DFT results

We ran RPBE//rev-vdW-DF2 on the reaction MoO2F2* + B* → MoO2F* + BF* on Mo(110) precovered with 23.2 B per nm² (1.12 nm² cell) (remark: it binds differently on the clean surface) and found that its change in apparent activation energy relative to the clean surface, both measured from the gas phase is 2.07 eV.
We ran rev-vdW-DF2 on the reaction Ru(EtCp)(dmpd)* + O* → Ru(CH3C(CH)CHC(CH2)CH3)(EtCp)* + OH* on Ru(0001) precovered with 5.0 O per nm² (1.59 nm² cell, dmpd: 2,4-dimethylpentadienyl) (remark: this method missed its lab check on clean surfaces' barriers; the clean surface's cell may differ in width) and found that its change in apparent activation energy relative to the clean surface, both measured from the gas phase is 0.63 eV.